compound  space group  case  functional  remark  result
(CH3)2NNH2(ads) on PF3-precovered Mo(110) with a PF3 areal density of 3.6 × 10^14 cm⁻²  -  in-plane cell area 1.12 nm²  rev-vdW-DF2  this method missed its lab check on clean surfaces  surface binding energy of the adsorbate, E_b (negative if bound) -2.22 eV; change in adsorption energy relative to the clean surface (positive = weaker binding) -0.44 eV
InMe3 adsorbed on α-quartz SiO2(10-10) with 7.6 vicinal silanols per nm²  -  coverage 0.76 per nm², intact  r²SCAN+rVV10  -  minimum In-O distance between adsorbate In and surface O 2.38 angstrom; maximum change in In–C bond length upon adsorption 0.019 angstrom
gas-phase abstraction by CH3 from Ru(cymene)(chd), giving Ru(cyclo[C(CH(CH3)2)CHCHC(CH2)CHCH])(chd) and CH4  -  chd: 1,3-cyclohexadiene, cymene: p-cymene  ωB97M-V//ωB97X-D3(BJ)  this method missed its lab check on activation energies  doublet TS enthalpy relative to isolated reactants (T = 298 K) 43.4 kJ mol⁻¹
MoP  P-6m2  Bi migration by the vacancy mechanism, on P's site, paired with a vacancy of P  r2SCAN  not checked against measurements  binding energy of the solute–vacancy pair (positive values mean binding) 0.18 eV
amorphous In-Ga-O with In:Ga = 3:1  -  O atom (bonded to 3 In and 1 Ga; 2.92 Å from the defect) at an O vacancy (charge 0; the missing O was bonded to 3 In and 1 Ga; nearest metals Ga at 1.6 Å, In at 2.0 Å, In at 2.3 Å, In at 2.7 Å and Ga at 3.4 Å)  HSE06 on r²SCAN geometries  such values missed their lab check; a learned potential made the glass; it may ionize in a larger cell  ¹⁷O NMR quadrupolar coupling parameter C_Q 1.67 MHz
C_O with added H near the a-Al2O3/a-In3GaZn2O8 interface  -  z = 2.3 Å into amorphous In3GaZn2O8, with z = 0 at interface 1  TASK  one site in one model; one charge is only metastable; the passivant doesn't stay bonded at the defect; includes a wider rearrangement of the stack; an unsure charge correction; its depth differs with its charge; the same calculation in HSE06 missed its lab check  ε(+5/+4) − E_VBM, a-In3GaZn2O8 3.31 eV
In2O3 with an amorphous structure  -  nearest metal to an H on metal at interstitial H (charge -1)  HSE06 ΔSCF on r²SCAN geometries  not checked against measurements; a learned potential made the glass; some sites aren't minima in HSE06; some sites include a lasting rearrangement of the glass; most sites probably have a lower form  1σ spread of the In 3d core-level binding-energy shift over 28 sites where that atom is In 0.22 eV
clean (10-10)-oriented AlN surface  -  Cl atom (bonded to Si; one of 4 alike) of intact adsorbed Si2Cl6, surface coverage 1.08 nm⁻²  HSE06 ΔSCF on r²SCAN+rVV10 geometries  its lab check passed, but had no case like this; at best metastable, as a reacted form is lower  E_B(Cl 2p3/2) (adsorbate-free surface E_vac = 0, calibrated to one experimental line) 205.96 eV